Calculated properties

atomic H adsorbed on Al-terminated RuAl(100) precovered with 6.5 CH3 per nm², 1.07 nm² cell | optB88-vdW//rev-vdW-DF2 (remark: the same calculation in rev-vdW-DF2 missed its lab check on clean surfaces) | formation energy (against H2(g)) -0.31 eV | change in adsorption energy from the clean surface (positive if weaker) -0.06 eV
O interstitial near the interface of SiO2 and Si0.75Ge0.25(001) strained to Si, 1.2 Å into the Si0.75Ge0.25 from interface 2, bonded to 2 Si at charge 0, Fermi level at the VBM of Si0.75Ge0.25, against O2 molecules | HSE06 hybrid DFT (remark: one site in one model; not checked against measurements) | formation energy (charge 0) -3.58 eV
Hf(CH3)Cp2 adsorbed on Si-terminated HfSi(210) (axes b < c < a) | optB88-vdW//rev-vdW-DF2 (remark: the same calculation in rev-vdW-DF2 missed its lab check) | formation energy (against Hf(s), CH4(g) and H2(g)) 8.75 eV
SiH2Cl adsorbate on a tetragonal WSi2(112) slab with Si termination and a pre-existing Si adlayer of 14.5 atoms/nm², 1.24 nm² cell | RPBE//rev-vdW-DF2 (remark: the same calculation in rev-vdW-DF2 missed its lab check on clean surfaces; the surface itself rearranges; the search may have missed a lower arrangement of the layer) | formation energy (against SiH4(g), HCl(g) and H2(g)) -1.36 eV | change in adsorption energy from the clean surface (positive if weaker) -0.16 eV
Si on Hf's site near the interface of HfO2 on Si(001), 6.2 Å into the amorphous HfO2 from interface 1, the upper (001) face of Si against HfO2, at a site bonded to 6 O, Fermi level at the VBM of Si, against Si and hcp Hf | r2SCAN meta-GGA (remark: one site in one model; not converged with the cell's size; not checked against measurements) | formation energy (charge 0) 1.89 eV
one F atom replacing one O atom in amorphous In-Ga-Zn oxide (In:Ga:Zn atomic ratio 1:3:2), at an O site originally bonded to Ga at 1.87 Å, Ga at 1.87 Å, Ga at 1.88 Å, Fermi level at the conduction band minimum, against ½F2 and ½O2 | HISS (remark: a learned potential made the glass; not checked against measurements; one site in one model) | formation energy (charge +1) 0.64 eV
near-interface V_As in a pseudomorphic In0.5Ga0.5As/InP(001) heterostructure, 0.8 Å into the In0.5Ga0.5As from interface 1, at a site bonded to 1 Ga + 3 In, Fermi level at the VBM of In0.5Ga0.5As, against grey As | HISS (remark: one site in one model; not checked against measurements) | formation energy (charge +3) 2.65 eV | formation energy (charge +2) 2.78 eV | formation energy (charge +1) 2.51 eV | formation energy (charge 0) 3.38 eV | formation energy (charge -1) 4.23 eV
C on Si's site near the interface of nitrided SiO2 on the polar faces of 4H-SiC, 1.9 Å into the amorphous SiO2 from interface 2, the C face, (000-1), of 4H-SiC against nitrided SiO2, at a site bonded to 4 O, Fermi level at the VBM of 4H-SiC, against graphite and Si | HISS (remark: one site in one model; not checked against measurements) | formation energy (charge +2) 5.36 eV | formation energy (charge +1) 5.71 eV | formation energy (charge 0) 6.73 eV
interstitial H near the interface of amorphous Al2O3 on monolayer WSe2, 0.4 Å into the monolayer WSe2 from interface 2, bonded to 1 O at charge +1, bonded to 1 Al at charge -1, Fermi level at the VBM of monolayer WSe2, against H2 molecules | r²SCAN+rVV10 (remark: one site in one model; not checked against measurements) | formation energy (charge 0) 1.93 eV
SiH3 adsorbed on Mo(321) with an Br precoverage of 6.3 nm⁻², 1.11 nm² cell | rev-vdW-DF2 (remark: this method missed its lab check on clean surfaces; the layer rearranges into a higher form than its reference, and a lower one may exist) | formation energy (against SiH4(g) and H2(g)) -1.60 eV | change in adsorption energy from the clean surface (positive if weaker) 0.83 eV
a Ga vacancy near the interface of Al2O3 on In0.5Ga0.5As(110), 5.0 Å into the In0.5Ga0.5As from interface 1, the upper (110) face of In0.5Ga0.5As against Al2O3, at a site bonded to 4 As, Fermi level at the VBM of In0.5Ga0.5As, against α-Ga | r2SCAN meta-GGA (remark: one site in one model; the defect moves or rebonds away from this site; not converged with the cell's size; not checked against measurements) | formation energy (charge 0) 2.86 eV
interstitial O near the Si4O5N2/Si(001) interface, 0.1 Å into the amorphous Si4O5N2 from interface 1, bonded to 2 Si at charge 0, bonded to 2 Si at charge -2, Fermi level at the VBM of Si, against O2 molecules | r2SCAN meta-GGA (remark: one site in one model; its rebonding leaves an atom further out short of a bond; not checked against measurements) | formation energy (charge -1) -0.55 eV | formation energy (charge -2) -0.06 eV
Zr(CH3CH(CH2)CH3)I3 adsorbed on Al-terminated D023-ZrAl3(110) | rev-vdW-DF2 (remark: this method missed its lab check) | formation energy (against Zr(s), CH4(g), HI(g) and H2(g)) -3.95 eV
O-vacancy defect near the interface of an amorphous ZrO2 film on amorphous SiO2, 5.7 Å into the amorphous ZrO2 from interface 2, at a site bonded to 3 Zr, Fermi level at the VBM of amorphous ZrO2, against O2 molecules | r2SCAN meta-GGA (remark: one site in one model; not checked against measurements) | formation energy (charge +1) 3.59 eV | formation energy (charge 0) 6.44 eV | formation energy (charge -1) 10.25 eV | formation energy (charge -2) 14.22 eV
Ti(N(CH3)2)3Cp adsorbed on Si-terminated C54-TiSi2(111) precovered with 2.8 (Cp) per nm², 1.82 nm² cell | r²SCAN+rVV10//rev-vdW-DF2 (remark: the same calculation in rev-vdW-DF2 missed its lab check on clean surfaces) | formation energy (against Ti(N(CH3)2)3Cp(g)) -0.76 eV
an As vacancy near the interface of Al2O3 on In-terminated InAs(001), 2.0 Å into the InAs from interface 1, the upper cation-terminated (001) face of InAs against Al2O3, at a site bonded to 4 In, Fermi level at the VBM of InAs, against grey As | HISS (remark: one site in one model; a nearby site is lower; a lower state of another sort isn't counted; includes a wider rearrangement of the stack; the defect moves or rebonds away from this site; not converged with the cell's size; not checked against measurements) | formation energy (charge +1) 1.01 eV
self-trapped holes (a peroxide at charge +2) in amorphous In-Ga oxide (In:Ga = 1:5), on atoms within a few Å of an O site at the top of the valence band, originally bonded to Ga at 1.85 Å, Ga at 1.90 Å, In at 2.23 Å, Fermi level at the conduction band minimum, against the perfect film | r2SCAN meta-GGA (remark: a learned potential made the glass; not checked against measurements, and a related check on crystals missed; a single hole may be bound too weakly; one site in one model) | formation energy (charge +1) 2.09 eV
an O vacancy near the interface of SiO2 on GaN(1-100), 1.5 Å into the amorphous SiO2 from interface 1, at a site bonded to 2 Si, Fermi level at the VBM of GaN, against O2 molecules | r2SCAN meta-GGA (remark: one site in one model; a nearby site is lower; a lower state of another sort isn't counted; not checked against measurements) | formation energy (charge +1) 4.76 eV
interstitial O near the interface of amorphous Al2O3 on amorphous InGa3Zn2O8, 2.2 Å into the amorphous InGa3Zn2O8 from interface 1, bonded to 1 Al + 1 In + 1 Zn at charge +2, bonded to 2 Al + 1 Ga + 1 Zn at charge -2, Fermi level at the VBM of amorphous InGa3Zn2O8, against O2 molecules | HISS (remark: one site in one model; the defect moves or rebonds away from this site; not converged with the cell's size; not checked against measurements) | formation energy (charge +2) -3.12 eV
interstitial H near the interfaces of the HfO2/SiO2/Si(001) structure, 2.8 Å into the amorphous SiO2 from interface 3, the second interface of SiO2 with HfO2, bonded to 1 O at charge +1, bonded to 1 Si at charge -1, Fermi level at the VBM of Si, against H2 molecules | HSE06 hybrid DFT (remark: one site in one model; includes a wider rearrangement of the stack; its rebonding leaves an atom further out short of a bond; not checked against measurements) | formation energy (charge -1) 1.24 eV
oxygen interstitial defect in amorphous In-Ga-Zn oxide of metal composition In:Ga:Zn = 3:1:1, mean over sites, Fermi level at the conduction band minimum, against ½O2 | HSE06 (relaxed in HSE06) (remark: a learned potential made the glass; not checked against measurements, and a related check on crystals missed) | formation energy (charge -2) -0.55 eV
S_O near the interface of monolayer MoS2 capped with amorphous HfO2, 1.4 Å into the amorphous HfO2 from interface 2, at a site bonded to 4 Hf, Fermi level at the VBM of monolayer MoS2, against orthorhombic S8 and O2 molecules | r²SCAN+rVV10 (remark: one site in one model; includes a wider rearrangement of the stack; not checked against measurements) | formation energy (charge +1) 3.39 eV | formation energy (charge 0) 4.06 eV
CH3C(O)O/Pt(111) | optB88-vdW//rev-vdW-DF2 (remark: the same calculation in rev-vdW-DF2 missed its lab check) | formation energy (against CH4(g), H2O(g) and H2(g)) 1.86 eV
interstitial F in amorphous In-Ga-Zn oxide (In:Ga:Zn = 2:1:2), at a site where it rests at charge -1 as a fluoride ion, with F bonded to Zn at 1.94 Å, Zn at 2.15 Å, In at 2.36 Å, Fermi level at the conduction band minimum, against ½F2 | HSE06 (relaxed in HSE06) (remark: a learned potential made the glass; not checked against measurements; one site in one model; includes a lasting rearrangement of the glass) | formation energy (charge -1) -3.28 eV